Within HSE06, the vacancy-C pair (VN–CB) in hexagonal BN (at the measured lattice, charge -1, spin 1/2, about C1 symmetry, nucleus: B with 2 N at 1.44 to 1.54 Å and 1 C at 1.71 Å, 1.71 Å from the atom with the most spin) (remark: this charge is never the stable one) is found to have a nuclear quadrupole coupling constant of ¹¹B of 3.42 MHz, an asymmetry parameter η of 0.22, a Voronoi spin population of the atom of 0.041 electrons, a s-projected spin magnetization within the atom's PAW sphere of -0.005 electrons and a p contribution to the site's PAW-sphere spin magnetisation of 0.005 electrons.